Simulation summary

| Compound | Symmetry | Functional | Largest phonon band gap [1/cm] |
|---|---|---|---|
| AgCuF6 | No. 149 | r2SCAN | 18 |
| ThFeAsN | No. 129 | r2SCAN | 68 |
| FeOsO4 | No. 109 | r2SCAN+U | 24 |